DFT results

compound  space group  case  method  formation energy [eV per atom]
LiBa2Zn  R3m  -  rev-vdW-DF2  -0.08
triclinic LiBaNi(AsO$_{4}$)$_{2}$  P1  -  r2SCAN+U  -1.88
monoclinic ordered Mn$_{3}$Ge$_{0.5}$Si$_{0.5}$  C2/m  -  DFT-r2SCAN  -0.18
monoclinic LaNiGa  P2$_{1}$/c  -  DFT-r2SCAN  -0.61
TaI2Cl2  Immm  -  r2SCAN+rVV10  -1.10
tetragonal Ag$_{2}$ZnSiTe$_{4}$  I$\bar{4}$  -  r2SCAN+rVV10  -0.20
tetragonal ordered Mg$_{0.25}$Zn$_{0.75}$Se  I$\bar{4}$2m  -  DFT-r2SCAN  -0.99
hexagonal Ti$_{3}$C$_{2}$As  P6$_{3}$/mmc  -  DFT-r2SCAN  -1.01
tetragonal Sc$_{2}$MgCu$_{3}$  P4/mmm  -  DFT-r2SCAN  -0.20
cubic Y$_{4}$Ge$_{3}$  I$\bar{4}$3d  -  revTPSS  -1.00
La4Al2O  I4/mmm  -  DFT-r2SCAN  -1.05
orthorhombic FeCo$_{2}$Sn$_{2}$  Pmma  -  DFT-r2SCAN  0.09
tetragonal Ac$_{3}$VN$_{5}$  I4/mcm  -  DFT-r2SCAN  -1.36
tetragonal HfTaCN  P4/mmm  -  DFT-r2SCAN  -1.24
Heusler Ni$_{2}$ZrIn  Fm$\bar{3}$m  -  r2SCAN+rVV10  -0.45
Y2AsO  R-3m  -  r2SCAN+rVV10  -2.29
triclinic Ni$_{8}$InB$_{15}$O$_{32}$  P1  -  r2SCAN+U  -2.16
Al2GeSe  I-42d  -  DFT-r2SCAN  -0.44
orthorhombic Ca$_{5}$Sn$_{2}$As$_{6}$  Pbam  -  DFT-r2SCAN  -1.04
rhombohedral Cu$_{4}$HfTe$_{4}$  R3m  -  r2SCAN+rVV10  -0.34
triclinic Pt$_{18}$Sn$_{12}$Sb$_{24}$Cl  P1  spin-paired calculation  DFT-r2SCAN  -0.47
kesterite Cu2ZnGeS4  I-4  -  DFT-r2SCAN  -0.57
hexagonal ordered Hf$_{1.5}$Zr$_{0.5}$N  P6$_{3}$/mmc  -  DFT-r2SCAN  -1.32
tetragonal Cu$_{4}$TiTe$_{4}$  I$\bar{4}$2m  -  DFT-r2SCAN  -0.35